Mg1 O2 Sr1 in P3$_{1}$21 / LAK / enthalpy of formation: -2.92 eV per atom
Al1 Ga2 in P4/mmm, $\mathrm{Ge_{Ga}}$ defect, 1 of 36 replaced / MACE-MPA-0 (machine-learned potential) / energy of substitution: 0.26 eV
Mn3 P1 in Cmcm, (001) slab, 8.6 Å slab / HSE06 (remark: not the ground state) / work function: 3.74 eV
Co1 Fe6 in R$\bar{3}$m, (0001) slab, 5.7 Å slab / PBEsol / surface energy per unit area: 3.20 J m⁻²